Calculated properties

Formula, Space group, Theory, Remark, Highest Γ-point phonon frequency [cm⁻¹]
C2H3P, Cmc21, vdW-DF3-opt2, without LO-TO splitting, 2936